DFT results

Crystal & Space group & System & Method & Remark & Mean electron effective mass [electron masses] \\
\hline
monoclinic Al2Ga3N3As2 & C2 & -1.5% biaxial strain in the (001) plane & DFT-r2SCAN & - & 0.34 \\
orthorhombic iron disilicide & - & at 4 GPa & OFR2 & - & 5.81 \\
tetragonal RbIF & I4/mmm & - & TM & - & 0.75 \\
monoclinic Rb2HfCl4Br2 & C2/m & on the lattice of Cs2HfCl4Br2 & DFT-PBEsol & doubtful & 1.85 \\
monoclinic HfZr2PtSe8 & C2/m & - & r2SCAN+D3(BJ) & - & 0.75 \\
rhombohedral SrP2PtO6 & R-3m & - & DFT-r2SCAN & doubtful & 0.89 \\
tetragonal Sr2BaBN3 & P4/mmm & - & DFT-r2SCAN & - & 0.33 \\
tetragonal Na3TaSe4 & I-42m & on the lattice of Na3TaS4 & DFT-r2SCAN & - & 1.01 \\